{"formula": "cadmium oxide", "sg": "Fm-3m, cubic", "xc": "optB88-vdW", "transverse speed of sound in a polycrystal [km/s]": 2.578, "elastic Debye temperature [K]": 361.5, "lab value": "Debye temperature = 450 K"}
{"formula": "TaWCrC", "sg": "P3m1", "xc": "MACE-MPA-0 (machine-learned potential)", "transverse speed of sound in a polycrystal [km/s]": 2.284, "elastic Debye temperature [K]": 322.8}
{"formula": "BAl2AsSb2", "sg": "Cm", "xc": "DFT-PBEsol", "transverse speed of sound in a polycrystal [km/s]": 3.027, "elastic Debye temperature [K]": 351.8}
{"formula": "Bi2Se4Sn", "sg": "Cmme, orthorhombic", "xc": "PET-MAD-S 1.6 (machine-learned potential)", "transverse speed of sound in a polycrystal [km/s]": 1.881, "elastic Debye temperature [K]": 202.5}